Simulation summary

r2SCAN run on Sc6GeSe5 (C2/m) finished: shear modulus = 51 GPa, Young's modulus = 126 GPa
r2SCAN run on La5Si3O13 (P63/m) finished: theoretical band gap = 0.15 eV
r²SCAN+rVV10 run on Ge1 Pd1 Te4 (P2/m, #10) finished: width of the hyperbolic range of photon energy = 0.00 eV, chroma C* = 3, lightness L* = 92.2, redness a* = -1, yellowness b* = 3, least plasma energy over polarisations = 5.31 eV
r2SCAN run on Li1 Mg1 Mo1 O6 Y1 (P21, #4) finished: density = 4.67 g/cm³, energy above competing phases = 26 meV/atom, cohesive energy = 5.83 eV/atom
r2SCAN run on (20-21)-oriented N2 Sn1 Ti3 surface (P63/mmc, #194) finished: surface energy = 1.41 J/m²
r2SCAN run on CuPt-ordered Ga0.5Al0.5As finished: lattice thermal conductivity in its best direction at 300 K by the Boltzmann equation in r2SCAN = 46.25 W/(m K), rise in the lattice thermal conductivity in r2SCAN at 300 K with one isotope of each element = 2.0 %
r2SCAN run on PrAu2In4 (Pnma), (210) surface (remark: perhaps lowered by a distortion) finished: surface energy = 0.86 J/m²
r2SCAN run on Ge1 S3 Sc4 (I4/mmm, #139) finished: volume = 18.5 Å³ per atom
r2SCAN run on Ir1 La4 O7 (C2/m, #12) (remark: the magnetic order is undecided) finished: largest atomic moment = 0.17 μB, magnetisation = 0.02 T, size of the spin polarisation at Fermi level = 26 %, lead of parallel spins over the best other order = 0.0 meV per magnetic atom
G0W0 with spin-orbit coupling run on ordered ZnTe0.2Se0.8 (P3m1, #156) finished: theoretical band gap = 1.50 eV
r²SCAN with independent particles and r²SCANh's gap, at 589 nm run on O16 Sr1 Ta6 (Cm, #8), gap: own, wavelength: 589, thickness: 500 finished: refractive index at 589 nm, if that lies below the direct gap = 2.20, birefringence at 589 nm, if that lies below the direct gap = 0.235
r2SCAN run on Ge1 In3 O6 (R-3, #148) finished: plasma energy in r2SCAN = 3.54 eV, resistivity at 300 K of a square wire 8 nm wide in r2SCAN = 59.6 μΩ cm, phonon-limited resistivity at 77 K by Ziman's formula in r2SCAN = 1.56 μΩ cm, Drude lifetime of the electrons at 300 K in r2SCAN = 17.6 fs, rise of the phonon-limited resistivity with temperature at 300 K in r2SCAN = 0.462 % per K, ratio of the highest to the lowest resistivity by direction = 1.08
r2SCAN run on (10-1)-oriented Ca2 Ga1 Ge1 N1 surface (P21/m, #11) finished: surface energy = 0.89 J/m²
r²SCAN+D4 run on Ge1 Te1 (Cmcm, #63) (remark: without scattering by electrons) finished: lattice thermal conductivity along a at 300 K by the Boltzmann equation in r2SCAN = 5.81 W/(m K), lattice thermal conductivity along b at 300 K by the Boltzmann equation in r2SCAN = 0.78 W/(m K), lattice thermal conductivity along c at 300 K by the Boltzmann equation in r2SCAN = 6.01 W/(m K), mean lattice thermal conductivity with one isotope of each element at 300 K by the Boltzmann equation in r2SCAN = 4.31 W/(m K), lattice thermal conductivity in its best direction at 300 K by the Boltzmann equation in r2SCAN = 6.01 W/(m K); vs measured: Ge1 Te1 (rhombohedral, R3m): thermal conductivity 8 W/(m K) (300 K, total, p-type with high carrier concentration)
r2SCAN run on (11-20)-oriented Hf5 Sc1 surface (P-62m, #189) finished: surface energy = 1.96 J/m²
HSE06 run on As1 Cd1 P1 (Pna21, #33), temperature: 300 finished: lattice thermal conductivity along c at 300 K by the Boltzmann equation in HSE06 = 7.62 W/(m K)
r²SCAN, with independent particles run on V2AlN (P63/mmc) finished: film's extinction coefficient k at 193 nm = 2.54, film's refractive index n at 193 nm = 1.75, thickness for an optical density of 3 at 193 nm = 42 nm
Boltzmann equation in r²SCAN+U, with Cr's mass set to 69.7 run on 3R-CuCrO2, temperature: 300, mass of: Cr, mass: 69.7 finished: mean width of the phonons, as a share of their frequency, at 300 K by the Boltzmann equation in r2SCAN+U, with one element's mass changed = 0.99 %, share of the lattice thermal conductivity that is tunnelling between modes at 300 K by the Boltzmann equation in r2SCAN+U, with one element's mass changed = 0.22 %, share of the heat-carrying phonons' scattering that is by four-phonon collisions at 300 K by the Boltzmann equation in r2SCAN+U, with one element's mass changed = 20.3 %, free path beyond which half of the heat is carried at 300 K by the Boltzmann equation in r2SCAN+U, with one element's mass changed = 127.8 nm
r2SCAN run on Ti3TaN2 (Cmcm) finished: volume = 12.6 Å³ per atom
LDA run on Li1 S2 Ti1 (R3m, #160) finished: density = 3.25 g/cm³, energy above competing phases = 56 meV/atom, states at Fermi level = 0.50 per eV per atom
r²SCAN+rVV10 run on Zr3In (Pm-3m) finished: bulk modulus = 102 GPa
HSE06 run on NbSiO4 (Pmmn) finished: formation energy = -2.69 eV per atom
r2SCAN run on Ga1 Ge2 Ir3 Sc3 (P-62m, #189) finished: magnetic moment = 0.00 μB per atom
AMSET without the carriers' screening of phonons (r²SCAN's bands fitted to HSE06's, with spin-orbit coupling) run on ordered MgTe0.8S0.2 (I-4, #82), temperature: 900, bands: hse06, carriers: electrons, doping: 19 finished: mobility of electrons at 900 K by AMSET = 38 cm²/(V s), mobility of electrons at 900 K by AMSET along the second-best axis = 37 cm²/(V s), share of polar phonons in the pure crystal's scattering of electrons at 900 K = 95 %, rate at which polar phonons scatter electrons in the pure crystal at 900 K = 174.1 per ps, mobility with 10¹⁹ electrons per cm³ at 900 K by AMSET = 31 cm²/(V s), conductivity with 10¹⁹ electrons per cm³ at 900 K by AMSET = 50 S/cm
r2SCAN run on Rh4 Sb1 Zn3 (Im-3m, #229) finished: root-mean-square Fermi velocity = 6.13 10⁵ m/s, plasma frequency along a = 4.17 eV, plasma frequency along b = 4.17 eV, plasma frequency along c = 4.17 eV
r2SCAN run on (101)-oriented Ca2 Fe1 O6 Sb1 surface (P21/m, #11) finished: surface energy = 1.15 J/m²
r2SCAN run on ordered Mg0.25Cd0.75Se (I-42m, #121) finished: shear modulus = 16 GPa, Young's modulus = 43 GPa
Boltzmann equation in r²SCAN run on Hf1 Li1 O4 Rh1 (Imma, #74) finished: share of the lattice thermal conductivity that is tunnelling between modes at 300 K by the Boltzmann equation in r2SCAN = 3.30 %, ratio of the best direction's lattice thermal conductivity to the worst's at 300 K by the Boltzmann equation in r2SCAN = 1.92, lattice thermal conductivity in its worst direction at 300 K by the Boltzmann equation in r2SCAN = 7.76 W/(m K), mean width of the phonons, as a share of their frequency, at 300 K by the Boltzmann equation in r2SCAN = 2.72 %, mean lattice thermal conductivity in r2SCAN at 300 K = 12.37 W/(m K)
Boltzmann equation in r²SCAN run on zinc-blende InP (F-43m) finished: share of the lattice thermal conductivity that is tunnelling between modes at 300 K by the Boltzmann equation in r2SCAN = 0.41 %, ratio of the best direction's lattice thermal conductivity to the worst's at 300 K by the Boltzmann equation in r2SCAN = 1.00, lattice thermal conductivity in its worst direction at 300 K by the Boltzmann equation in r2SCAN = 74.32 W/(m K), mean width of the phonons, as a share of their frequency, at 300 K by the Boltzmann equation in r2SCAN = 0.28 %, mean lattice thermal conductivity at 300 K by the Boltzmann equation in r2SCAN = 74.32 W/(m K); vs measured: thermal conductivity 67 W/(m K) (298 K)
DD-r²SCANH with spin-orbit coupling run on In1 Na1 O8 W2 (P2/c, #13) finished: excess of the least direct gap over the band gap by DD-r2SCANH = 0.03 eV
r²SCAN+rVV10 run on Er1 Ge1 H1 (Cmcm, #63) finished: bulk modulus = 94 GPa
HSE06 with spin-orbit coupling where it matters, over all directions run on defect chalcopyrite CdAl2Te4, carriers: electrons finished: electron effective mass = 0.23 electron masses